Computed values

Mo<sub>2</sub>C (P-31m)
functional: r2SCAN+rVV10
incompressibility: 317 GPa
measured: Mo2C (phase not stated): bulk modulus 307 GPa

Sc<sub>5</sub>Co<sub>4</sub>Ag (P4/mmm), spin-paired calculation
functional: r²SCAN
ρ<sub>calc</sub>: 5.94 g/cc
cohesive energy E<sub>c</sub>: 4.43 eV per atom
total DOS at the Fermi energy: 0.468 per eV per atom

SrCu<sub>2</sub>GeS<sub>4</sub> (P3<sub>2</sub>21)
functional: r²SCAN
formation energy per atom: -0.94 eV per atom

BiNiO(AsO4) (P-1)
functional: r2SCAN+U
incompressibility: 76 GPa

AgCuCdGeSe<sub>4</sub>(102) (I-4)
functional: r²SCAN
surface energy γ: 0.38 J m-2

BaPdIn<sub>3</sub> (I4mm)
functional: r2SCAN+rVV10
ρ<sub>calc</sub>: 7.33 g/cc
signed distance to the hull of all other phases (positive above): 14 meV per atom
cohesive energy E<sub>c</sub>: 3.53 eV per atom
total DOS at the Fermi energy: 0.49 per eV per atom

K2SrMgSb2 (Pmc21)
functional: strained cells' levels (r2SCAN, without spin-orbit coupling)
electron deformation potential: 1.3 eV

SrY<sub>2</sub>F<sub>8</sub> (C2/m)
functional: r²SCAN
formation energy per atom: -4.42 eV per atom

ZrTa<sub>2</sub>C<sub>3</sub> (Immm)
functional: r2SCAN with the coupling to phonons
Sommerfeld constant γ from r2SCAN: 6.69 mJ/(mol K²)

AuCN (P6mm)
functional: rev-vdW-DF2
formation energy per atom: 0.38 eV per atom

LiZnPO<sub>4</sub> (Pna2<sub>1</sub>)
functional: r²SCAN
ρ<sub>calc</sub>: 3.37 g/cc
signed distance to the hull of all other phases (positive above): -20 meV per atom
cohesive energy E<sub>c</sub>: 4.87 eV per atom

CdSiP2 (I-42d)
functional: a model fitted to full electron-phonon transport (PBEsol, on bands fitted to HSE06's, with spin-orbit coupling)
maximum p-type power factor (direction-averaged, from a model fitted to full matrix elements): 11 μW/(cm K²)

Nd<sub>2</sub>InNbO<sub>7</sub> (Imma)
functional: r2SCAN+rVV10
formation energy per atom: -3.15 eV per atom

Tm<sub>5</sub>Zn<sub>2</sub>Te<sub>2</sub> (Cmce)
functional: r2SCAN, with independent particles
film k at 365 nm: 1.42
film refractive index at 365 nm: 2.48

HfNb<sub>5</sub>C<sub>4</sub> (C2/m)
functional: r²SCAN
net magnetic moment μ: 0.00 μB per atom

α-BaCu<sub>2</sub>Se<sub>2</sub>
functional: derived from AMSET without the carriers' screening of phonons (r2SCAN's bands fitted to HSE06's, with spin-orbit coupling), and from the phonons' Boltzmann equation (r2SCAN+rVV10)
peak p-type ZT at 600 K with the lattice thermal conductivity scaled from 300 K: 0.366

Sm<sub>5</sub>Ir<sub>2</sub>Tl(105) (I4/mcm)
functional: r²SCAN
surface energy γ: 0.97 J m-2

HfGe<sub>2</sub>O<sub>6</sub> (P4<sub>2</sub>/mnm)
functional: HSE
remark: without LO-TO splitting
ω<sub>max</sub>(Γ): 863 cm^-1

SrW<sub>4</sub>O<sub>12</sub> (Im-3m)
functional: Boltzmann equation in r2SCAN
relative coherence contribution to the lattice thermal conductivity at 300 K (BTE, r2SCAN): 5.06 %
average phonon linewidth-to-frequency ratio at 300 K from the Boltzmann transport equation with r2SCAN: 1.37 %

MnFe<sub>6</sub>Si (Cmmm)
functional: r²SCAN
calculated E<sub>gap</sub>: 0.00 eV

Zr<sub>3</sub>O(11-20) (R-3c)
functional: GGA-PBEsol
WF: 3.73 eV

LaGaTe2 (P21/m)
functional: r2SCAN+rVV10
ρ<sub>calc</sub>: 6.56 g/cc
signed distance to the hull of all other phases (positive above): 23 meV per atom
cohesive energy E<sub>c</sub>: 4.33 eV per atom

TbPtIn (P-62m)
functional: r²SCAN
formation energy per atom: -1.15 eV per atom

YPb2 (Cmcm)
functional: Ziman's formula (on r2SCAN's electron-phonon coupling, with PBEsol's spin-orbit correction)
d ln ρ<sub>e</sub>-ph/dT at T = 300 K (r2SCAN, SOC-corrected where applicable): 0.338 % per K